formula & symmetry & case & functional & remark & result \\
\hline
OH-terminated amorphous SiO$_2$ (4.1 OH nm⁻²) & - & C atom (in C7H18NSi, which has no bond to the surface; bonded to 2 H, N and C; one of 2 alike) of reacted trimethyl(pyrrolidino)silane (turned into C7H18NSi (with H from the slab, with no bond to the surface)), areal coverage of 0.69 per square nanometer & r2SCAN ΔSCF on r2SCAN+rVV10 geometries & not checked against measurements; one small patch, and a learned potential made the glass; the surface is metastable, as it has a lower form; other products may be lower & core-level C 1s binding-energy shift (relative to C bonded to 2 H, N and C in gaseous SiMe3(NC4H8)) 0.70 eV; initial-state part of the C 1s shift (relative to C bonded to 2 H, N and C in gaseous SiMe3(NC4H8)) 1.40 eV; final-state (screening) part of the C 1s shift (relative to C bonded to 2 H, N and C in gaseous SiMe3(NC4H8)) -0.70 eV \\
InGaZnO$_4$ quenched into the amorphous state at 3 K ps⁻¹ & - & In atom (neighbours O at 2.00, 2.06 and 2.23 Å; H at 1.83 Å; nearest metal Zn at 3.24 Å; 1.83 Å from the defect) at an O vacancy holding one H (charge +1; as H on metal; the missing O was bonded to 2 In and 1 Zn; nearest metals Zn at 2.1 Å, In at 2.1 Å, In at 2.1 Å, Ga at 3.0 Å and Zn at 3.5 Å) & r²SCAN & such values missed their lab check, which had only other elements; a learned potential made the glass & quadrupole coupling constant C_Q of ¹¹⁵In -346 MHz; quadrupole asymmetry parameter η 0.73 \\
Si-terminated NiSi$_2$(111) with an adlayer of Ni atoms & - & slab cell with a surface area of 1.15 nm² & r2SCAN+rVV10//rev-vdW-DF2 & not checked against measurements; lies above a mixture of thinner and denser layers in rev-vdW-DF2 & average formation energy per adsorbate at a coverage of 5.2 nm⁻², relative to bulk Ni -0.17 eV \\
substitutional Ni on Si sites at the Σ11 (113)[1$\bar{1}$0] symmetric tilt grain boundary of fluorite-type CoSi$_2$ & - & one solute per 0.94 nm² of boundary area & r²SCAN & not checked against measurements; the host has moments that may be an artifact; the fracture surfaces are metastable & Rice-Wang change in cleavage work per impurity atom (negative when embrittling), impurity at its minimum-energy site on either cleaved surface -0.27 eV; change in the Griffith work of interfacial separation due to the solute (most stable site on either fracture surface) -0.05 J/m2; free-surface segregation energy ΔE$_{seg}$^FS in CoSi$_2$, relative to the solute on a substitutional bulk site, for the most stable site on either fracture surface (negative = segregation favored) -1.72 eV \\
a single H adatom on W(110) & - & - & transition-state theory on PBEsol with r2SCAN+rVV10's prefactor & the same calculation in r2SCAN+rVV10 missed its lab check on barriers; only a scale, as the barrier is under 3 kT & adatom hop rate per path along the easy diffusion direction at 100 °C 7.3e+11 s⁻¹; adatom hop rate per path along the easy diffusion direction at 250 °C 1.7e+12 s⁻¹; adatom hop rate per path along the easy diffusion direction at 400 °C 2.9e+12 s⁻¹ \\
vacant O site near the boundary between non-crystalline Al$_2$O$_3$ and non-crystalline In$_3$GaZn$_2$O$_8$ & - & 5.2 Å into the amorphous Al2O3 from interface 1, total charge 0, reaction: the O vacancy + H2 → 2 H on its cations & r²SCAN & one path at one site in one model; may include a change elsewhere in the stack; not checked against measurements & final-state energy on the reaction path, measured from the unreacted neutral site and isolated H$_2$ -0.71 eV \\
amorphous HfO$_2$ surface with an OH density of 6.7 nm⁻² & - & reaction [C6H5S]* + HfCl4 → Cl* + [C6H5S]HfCl3 at a full inhibitor layer of benzenethiol (bound by PhSH + OH* → C6H5S* + H2O; 4.2 per nm²), in-plane cell area 1.19 nm² & r2SCAN+rVV10 & one patch of a glass that a learned potential made; other bonds change too & shorter active Hf-S distance in the transition state 2.48 Å; reacting Hf-S distance at the transition state (longer of two) 3.41 Å; shorter active Cl-Hf distance in the transition state 2.57 Å; reacting Cl-Hf distance at the transition state (longer of two) 2.75 Å \\
Si & Fd$\bar{3}$m, No. 227 & tensile loading in the [111] direction, uniaxial stress state & r²SCAN & - & relative change in volume ΔV/V$_0$ under 15% tensile strain 11.6 %; relative change in volume ΔV/V$_0$ under 17.5% tensile strain 13.8 %; relative change in volume ΔV/V$_0$ under 20% tensile strain 15.9 %; relative change in volume ΔV/V$_0$ under 22.5% tensile strain 18.1 % \\
polar orthorhombic (Pca21) ZrO$_2$ with Ge on 6.25% of the cation sites & - & (111) layer under equibiaxial strain of +1%, one Zr$_{30}$Ge$_2$O$_{64}$ special quasi-random cell, domain-wall-free polarization reversal through the tetragonal phase & PBEsol & the same calculation in r2SCAN+rVV10 missed its lab check; real films switch at far lower fields & forward intrinsic coercive field (maximum-slope estimate from the switching path) 8.1 MV/cm; backward intrinsic coercive field (maximum-slope estimate from the switching path) 6.2 MV/cm \\
w-ZnO:Cd with Cd at 25% of cation sites & - & (0001) film, in-plane biaxial strain +2%, a single quasi-random Zn$_{36}$Cd$_{12}$O$_{48}$ configuration & r2SCAN+rVV10 & the same calculation in HSE06 missed its lab check & computed E$_g$ (counting any defect levels) 0.80 eV \\
gaseous Zr(OSiMe3)4 & - & - & PBE0-D3(BJ) & - & Zr-L bond length (L bound through O) 1.939 Å; IAO charge on the central Zr 1.67 e; net atomic charge of the central zirconium atom by Bader partitioning 2.67 e \\
zircon (ZrSiO$_4$) & - & W at an interstitial site & r²SCAN & - & Bader charge on W for defect charge state q = +6 3.06 e; Bader charge on W for defect charge state q = +5 2.71 e; Bader charge on W for defect charge state q = +2 1.63 e; Bader charge on W for defect charge state q = +1 1.28 e; Bader charge on W for defect charge state q = 0 0.90 e; Bader charge on W for defect charge state q = -1 0.56 e \\